AlN, hydrogen–vacancy defect pair (H(i)–v(N)), charge -1, spin 1/2, about C1 symmetry, nucleus: Al with 3 N at 1.90 to 1.94 Å, 3.07 Å from the atom with the most spin / DD-PBE0 on HSE06 geometries (remark: the isotropic part lacks core polarization) / isotropic ²⁷Al hyperfine coupling a 199 MHz / axial ²⁷Al hyperfine coupling b (A∥ = a + 2b) 16.1 MHz
alpha-Al2O3 [R-3c], phosphorus incorporated on the aluminum sublattice, charge -1, spin 1/2, about C3 symmetry, nucleus: Al with 6 O at 1.84 to 1.98 Å, 3.19 Å from the atom with the most spin, mean of 3 alike / hybrid DFT (HSE06) (remark: the isotropic part lacks core polarization) / isotropic ²⁷Al hyperfine coupling a 1.24 MHz / axial ²⁷Al hyperfine coupling b (A∥ = a + 2b) 0.66 MHz